Simulation summary

When tetragonal DyYbHf (P4/nmm) is calculated with r²SCAN (remark: 4f moments left out), the total magnetic moment per atom is 0.00 μB/atom.
We ran r²SCAN on hexagonal YCo (P6₃/mmc) and found that its total magnetic moment per atom is 0.00 μB/atom. As measured, YCo (amorphous) has a saturation moment per atom of 0.3 μB (film, 4.2 K).
We ran r2SCANh on stannite Cu₂HgSiTe₄ (I4̄2m) and found that its total magnetic moment per atom is 0.00 μB/atom.
We ran r2SCAN+rVV10 on orthorhombic Mn₂Te₂Se (Cmcm) (remark: the magnetic order is undecided) and found that its total magnetic moment per atom is 0.00 μB/atom.
When orthorhombic CuAuSe (Pnma) is calculated with r2SCAN+rVV10, the total magnetic moment per atom is 0.00 μB/atom.
We ran r²SCAN on orthorhombic Sr₂Mo₂O₅ (Pbam) (remark: the magnetic order is undecided) and found that its total magnetic moment per atom is 0.05 μB/atom.
We ran r²SCAN on orthorhombic SrAu₅Al₂As (Pmmn) and found that its total magnetic moment per atom is 0.00 μB/atom.
When orthorhombic Sc₂NbO₅ (Cmcm) is calculated with r²SCAN (remark: the magnetic order is undecided), the total magnetic moment per atom is 0.00 μB/atom.